Calculated properties

formula; space group; measured; theory; remark; E_f [eV/atom]
VMo6Cr; Cmmm; -; HSE06; -; 0.11
CaZn2O3; Pmmn, #59; -; PBEsol; -; -1.94
Mo3PtS4Te4; P2/m; -; revTPSS; doubtful: it includes the strain energy of another functional's geometry; -0.29
AlSnO3; P-31m; -; r²SCAN; -; -2.42
Zr2CoRh; Cmmm, #65; -; BEEF-vdW; -; -0.52
Mg2PbSe2Te; Cmc2_1, #36; -; PBEsol; -; -0.83
RuSe4; C2/m; -; PET-OMat-S (machine-learned potential); -; -0.16
MgZn4Se5; I4/mmm, #139; -; PBEsol; -; -0.57
AlB4N2P3; R3m, #160; -; r²SCAN+rVV10; -; -0.28
cobalt disilicide; Pnnm, #58; CoSi2 (Fm-3m): formation enthalpy = -24.6 kcal/mol (298 K); N12; doubtful: it relaxed to a cell whose proportions differ from the given one's by over 8%; -0.45
In4SeS2; R-3m; -; HSE06; doubtful: it includes the strain energy of another functional's geometry; -0.39
InAl7As7P; Cm; -; HSE06; -; -0.61